A defect pair of an In substitutional on Hf and a Li interstitial defect in baddeleyite-type hafnia (spin-1/2 center with charge +1 and roughly C1 symmetry) was studied in DD-PBE0 on HSE06 geometries, where its total spin population on the Hf atoms equals -0.04 electrons, its total spin population on the In atoms equals 0.00 electrons, its total spin population on the Li atoms equals 0.00 electrons and its total spin population on the O atoms equals 1.03 electrons. Within LAK on r2SCAN geometries, a Zn atom (bonded to 2 O; to 3 O without the defect; 1.39 Å from the defect) at an O vacancy with one H 3.2 Å away (charge -1; as H on metal; the missing O was bonded to 3 In and 1 Ga; the metals nearest to the vacant site are Zn at 1.4 Å, In at 1.8 Å, In at 2.3 Å, Ga at 3.0 Å and Ga at 3.5 Å) in amorphous InGaZnO4 of low density (5.53 g/cm³) (remark: such values missed their lab check; a learned potential made the glass; metals trap two of the electrons, and in HSE06 such forms are almost never as stable as charge +1; includes a lasting rearrangement of the glass) is found to have a ⁶⁷Zn quadrupole coupling constant (C_Q) of 31.1 MHz. Within r2SCAN+rVV10, a Pd interstitial defect in 1T-hafnium disulfide is found to have a minimum Pd–S interatomic distance in charge state +1 of 2.51 angstrom and a minimum Pd–S interatomic distance in charge state 0 of 2.36 angstrom. The reaction GeH3Cl(g) → GeH3* + Cl* (dissociative adsorption) at two bonded surface atoms (bare Ge and bare Ge) on otherwise H-covered Ge(110) (1.36 nm² cell) was studied in RPBE//r2SCAN+rVV10 (remark: not checked against measurements), where its adsorption energy before reaction (negative if bound) equals 0.19 eV and its reaction energy relative to the separated reactants equals -0.95 eV. Within HSE06 on r2SCAN geometries, an O atom (bonded to 3 In and 1 Zn; 3.36 Å from the defect) at interstitial H (charge +1; as a hydroxyl; nearest metals Zn at 2.5 Å, Ga at 2.6 Å, In at 2.6 Å, In at 2.7 Å and In at 2.7 Å) in a-InGaZnO (In:Ga:Zn = 2:3:1) (remark: such values missed their lab check; a learned potential made the glass) is found to have a C_Q (e²qQ/h) of ¹⁷O of -2.70 MHz. Within all-electron r2SCAN ΔSCF on r2SCAN+rVV10 geometries, a C atom (bonded to 3 H and Sn; one of 4 alike) of gaseous tetramethyltin (SnMe4) (isolated molecule) is found to have a C 1s core-level shift with respect to C bound to 4 H atoms in gaseous CH4 of -1.27 eV. Within HISS, V_OH defect (one H inside an O vacancy) in a-In-Sn-Zn-O with In:Sn:Zn = 1:1:1 (remark: a learned potential made the glass; not checked against measurements; some of its traps are shallow in r2SCAN, and may ionise in a larger cell; at some sites another trap is over 1 eV lower) is found to have a SD of the (+1/-1) CTL over sites of 0.45 eV and a standard deviation of the (+1/-1) charge transition level over sites, after any downhill hop in each charge state of 0.35 eV. Within B3LYP-D4/C-PCM, the first intermediate in the aqueous cleavage of the Si-Si bond of Si(OH)3-SiH2F (a cluster model of silicon) by water (3 further explicit waters, in pure water, associative path; at this point: adduct) is found to have an interatomic distance r(Si-Si) for the bond to the departing group of 2.336 angstrom. An In atom (bonded to 6 O at 2.12 to 2.53 Å) in amorphous In-Ga-Zn oxide (In:Ga:Zn = 3:1:1) (defect-free, quenched sample 7) was studied in HSE06 on r2SCAN geometries (remark: such values missed their lab check, which had only other elements; a learned potential made the glass), where its ¹¹⁵In C_Q equals 227 MHz. The reaction Nb-O + CH3OH → Nb-OCH3 + H-O of one molecule with one Nb-O bond in a-Nb2O5 (one 2.05 Å bond taken as typical, in a 110° Nb–O–Nb linkage with 7 O on the attacked Nb and 2 Nb on the leaving-group O, on reaching the transition state) was studied in r2SCAN+rVV10 (remark: a learned potential made the glass; other bonds change too; the attacked bond doesn't fully break), where its Bader atomic charge Q of the attacked niobium centre equals 2.83 e, its AIM charge on the departing oxygen atom equals -1.17 e, its AIM charge on the oxygen atom from the reactant molecule equals -1.18 e and its atoms-in-molecules (AIM) net charge of the transferred hydrogen equals 0.62 e. Within DFT (r2SCAN), an O atom (bonded to 2 In and 2 Zn; 2.85 Å from the defect) at an O vacancy holding two H (charge 0; as two H on metals; the missing O was bonded to 1 In and 2 Zn; nearest metals Zn at 1.9 Å, In at 2.1 Å, Zn at 2.1 Å, Zn at 2.8 Å and Zn at 3.0 Å) in a-InGaZnO (In:Ga:Zn = 5:1:6) (remark: such values missed their lab check; a learned potential made the glass; includes a lasting rearrangement of the glass) is found to have a C_Q (e²qQ/h) of ¹⁷O of 2.33 MHz and an EFG asymmetry parameter η of 0.86. Within PBEsol ΔSCF on r2SCAN+rVV10 geometries, a C atom (in C5H5MgO3; bonded to H and 2 C; C-C 1.34 to 1.49 Å) of the adsorbed product of the step O-Mg(C5H5)* + O3 → O-Mg(C5H5O3)* (earlier: MgCp2 binds at O-H and loses Cp as CpH) on OH-terminated α-cristobalite SiO2(101) bearing 4.9 single Si–OH groups per square nanometer (surface concentration Γ = 0.61 nm⁻²) (remark: its lab check passed, but had no case like this; the product may have lower forms) is found to have a C 1s core-level binding energy (CLBE, from the surface's pre-adsorption vacuum level, aligned to one measured peak) of 288.71 eV. One N2 molecule in amorphous GeSe was studied in PBE0-D3(BJ) on r2SCAN+rVV10 geometries (remark: not checked against measurements; a learned potential made the glass; in some cells a lower path may be missing, or the top is approximate, as no saddle converged, or the barrier is only a lower bound for its path), where its median permeation barrier over 5 cells (highest point on the lowest-barrier path through the glass, relative to the free gas) equals 1.42 eV and its median percolation barrier for diffusion through 5 glass cells, each measured from its deepest site equals 1.61 eV. The reaction P=O + H2 → P(H)-OH of one molecule with one P=O bond in glassy phosphosilicate network of composition Si32P4O74 with 0.125 P atoms per Si (at one 1.45 Å bond picked as typical, with the attacked P bonded to O at 1.45, O at 1.57, O at 1.58 and O at 1.58 Å, and the double bond's O to 1 P, with the molecule beside it, before it reacts) was studied in r2SCAN+rVV10 (remark: the glass is a bond-switching model), where its Bader atomic charge Q of the attacked phosphorus centre equals 3.74 e, its Bader charge of the double-bond O equals -1.45 e, its Bader charge of the molecule's attacking hydrogen equals 0.03 e and its atoms-in-molecules (AIM) net charge of the transferred hydrogen equals -0.03 e. Within PBEsol on r2SCAN geometries, an interstitial Cd in p-OSG (SiCOH), CH3/Si = 2/3 (in charge state +1, E_F = (E_VBM + E_CBM)/2, averaged over the most favourable site per cell) (remark: not checked against measurements; the glass is a bond-switching model) is found to have an E_sol (ref. bulk Cd) of 2.39 eV and a solution energy relative to a free Cd atom of 1.19 eV. Within r2SCAN+rVV10, Mg and Sn co-doped wurtzite GaN (12.5% and 12.5% of cation sites, respectively) (cell and ions relaxed to zero stress, single Ga36Mg6Sn6N48 SQS cell) is found to have an effective coordination number of nitrogen of 3.9 and an average bond length l_av of N of 1.973 angstrom. wurtzite-structure Zn0.67Mg0.33O with 16.7% of its cation sites occupied by Sr (σ = 0, Zn24Mg16Sr8O48 SQS (one configuration), lowest path found for P reversal of 48 f.u., no constraint on the path) was studied in DFT (r2SCAN) (remark: not checked against measurements), where its switching barrier E_b equals 28.8 meV per formula unit. Within r2SCAN+rVV10, rock-salt MgO with 2 Nb for Mg and 6 Li for Mg in 16 formula units (lowest arrangement found, stress-free, space group Fmmm) (remark: not checked against measurements) is found to have a maximum deviation of oxygen from its ideal crystallographic position of 0.17 angstrom. Within LDA on r2SCAN+rVV10 geometries, a shorted capacitor of polar (Pca21) ZrO2 (001) between W(110) electrodes (8 cation planes thick, bcc W strained to fit the film, abrupt single-domain model, polarization counted from cubic fluorite, with 1/2 O removed and 1/2 N added for each outermost cation at its top interface, polarized away from the top interface) (remark: the same calculation in HSE06 missed its lab check) is found to have an n-type Schottky barrier with polarisation pointing away from the interface of 1.17 eV, an electron Schottky barrier height with polarization pointing toward the interface of 1.57 eV, a hole injection barrier at the electrode from which the polarization points away of 2.63 eV and a p-type Schottky barrier with polarisation pointing towards the interface of 2.24 eV. an In DB (neighbors: 2 P, 1 O) near the Al2O3/InP(001) interface (In-terminated InP) (0.4 Å into the InP from interface 2, the lower cation-terminated (001) face of InP against Al2O3, total charge +1, reaction: In-H + H on an anion → bare In + H2) was studied in HSE06 + transition-state theory with a kT/h prefactor (remark: one path at one site in one model; not checked against measurements), where its log10 k_f (k_f in s⁻¹, ZPE-corrected) at 125 °C equals 4.2 and its log10 k_f (k_f in s⁻¹, ZPE-corrected) at 400 °C equals 8.0. the reaction Hf(N(CH3)2)Cp(NH)* → HfCp(NH)* + N(CH3)2* on Hf/N-terminated HfN(100) was studied in r2SCAN+rVV10//rev-vdW-DF2 (remark: this method puts whole depositions too far uphill), where its reaction energy with each species adsorbed separately equals 0.70 eV. Within DD-r2SCAN, substitutional Sc in diamond (carbon) (spin magnetic moments of 1 and 0 μB in charge states 0 and -1, respectively) is found to have a mass-weighted lattice relaxation ΔQ between the 0 and -1 charge states of 2.56 amu^½ Å and a largest atom displacement on changing charge state, 0/-1 of 0.34 angstrom. an O vacancy near the interface of HfO2 on GaAs(110) (0.8 Å into the amorphous HfO2 from interface 1, the upper (110) face of GaAs against HfO2, at a site bonded to 1 Ga + 2 Hf) was studied in TASK (remark: one site in one model; one charge is only metastable; a lower structure may be missing; the same calculation in HSE06 missed its lab check), where its trap energy E_T − E_V for the +2/+1 transition, with respect to the GaAs valence band equals -0.33 eV and its trap energy E_T − E_V for the +2/0 transition, with respect to the GaAs valence band equals -0.39 eV. the SiH3–Cl bond-breaking step SiH3Cl* → SiH3* + Cl* on Si-terminated CoSi2(111) with 1.3 iPr-amd nm⁻² preadsorbed (1.49 nm² cell, iPr-amd: N,N'-diisopropylacetamidinate) was studied in r2SCAN+rVV10//rev-vdW-DF2 (remark: the same calculation in rev-vdW-DF2 missed its lab check on clean surfaces' barriers), where its barrier height from the adsorbed reactant to the transition state equals 0.80 eV, its reverse activation barrier from the separately adsorbed products equals 1.73 eV and its transition-state level on the energy profile, with the gas-phase reactant as zero equals 0.40 eV. Within r2SCAN+rVV10, HfO2 in the monoclinic P21/c phase, anion-codoped with N (3.12% of anion sites) and H (3.12% of anion sites) (Hf32O60N2H2 cell at its equilibrium lattice parameters) is found to have an effective coordination number of hydrogen of 2.8 and an average bond length l_av of H of 2.127 angstrom. surface-bound HCN on aluminum-terminated Ni2Al3(10-11) was studied in rev-vdW-DF2 (remark: this method missed its lab check on binding energies), where its Gibbs adsorption energy within the harmonic approximation at 200 °C and 10 Pa equals -1.20 eV, its Gibbs adsorption energy within the harmonic approximation at 300 °C and 10 Pa equals -0.94 eV and its Gibbs adsorption energy within the harmonic approximation at 400 °C and 10 Pa equals -0.68 eV. Within DFT (r2SCAN), OH-decorated Ge dangling bond with three Ge back-bonds near the SiO2/Ge(001) interface (d_int = 1.0 Å (in Ge, from interface #2)) (remark: one site in one model; the site was built around H, so may be tight; a lower structure may be missing; its depth differs with its charge; not checked against measurements) is found to have an E_pass with O2 and H2 molecules, E_F at midgap of Ge, negative means exothermic of -2.77 eV and an energy of the passivation reaction consuming H2O and liberating 1/2 H2, for a Fermi level in the middle of the Ge gap (negative values exothermic) of -0.29 eV. Within HSE06 on r2SCAN geometries, an O atom (bonded to 2 Ga and 1 Zn; 3.59 Å from the defect) at interstitial H (charge +1; as a hydroxyl; nearest metals Ga at 2.5 Å, Ga at 2.5 Å, Ga at 2.8 Å, Zn at 3.1 Å and Zn at 3.3 Å) in amorphous Ga-Zn oxide (Ga:Zn = 5:1) (remark: such values missed their lab check; a learned potential made the glass) is found to have a C_Q (e²qQ/h) of ¹⁷O of 5.90 MHz. A C atom (bonded to 3 H and C; one of 6 alike) of intact adsorbed Mo(NtBu)2(NMe2)2 on clean Cu(111) (surface concentration Γ = 0.67 nm⁻²) was studied in PBEsol ΔSCF on r2SCAN+rVV10 geometries (remark: not checked against measurements; the hole is probably overscreened in this small cell; a charge-transfer final state, so the main line may lie higher), where its core-level C 1s binding-energy shift (relative to C bonded to 3 H and C in gaseous Mo(NtBu)2(NMe2)2, after adding the adsorbate-free surface's work function) equals 0.20 eV. An In atom (bonded to 6 O; to 5 O without the defect; 2.72 Å from the defect) at interstitial H (charge -1; as a hydroxyl; nearest metals Zn at 2.5 Å, Zn at 2.6 Å, Zn at 2.6 Å, Ga at 2.7 Å and In at 2.7 Å) in a-InGaZnO (In:Ga:Zn = 2:1:3) was studied in DFT (r2SCAN) (remark: such values missed their lab check, which had only other elements; a learned potential made the glass; it may ionize in a larger cell; metals trap two of the electrons, and in HSE06 such forms are almost never as stable as charge +1), where its ¹¹⁵In C_Q equals 279 MHz and its EFG asymmetry parameter η equals 0.14. A defect pair of a Ge substitutional on Al and a S substitutional on N in aluminum nitride (charge +1, spin 1/2, about Cs symmetry, nucleus: S with 3 Al at 2.23 to 2.27 Å and 1 Ge at 2.34 Å, part of the defect, 2.34 Å from the atom with the most spin) was studied in DD-PBE0 on HSE06 geometries (remark: this charge is never the stable one), where its quadrupole coupling constant (QCC) eQV_zz/h for sulfur-33 equals -6.05 MHz and its spin density integrated over the atom's Voronoi cell equals -0.004 electrons. The reaction Na-O + NH3 → Na-NH2 + H-O of one molecule with one Na-O bond in a-Na2Si2O5 (at one typical 2.28 Å bond of the attacked NaO5 unit, leaving-group O attached to 1 Si and 3 Na, its other bonds at 86°, 99° and 134° to this one) was studied in transition-state theory on r2SCAN+rVV10 (remark: not checked against measurements; a learned potential made the glass; other bonds change too; may be several orders of magnitude too high; the search is unsure in glasses with a metal; includes a lasting rearrangement of the glass; no tunnelling or back reaction), where its lg r at 25 °C (reaction frequency r per bond in s⁻¹, gas uptake equilibrated at 1 bar) equals -23.1.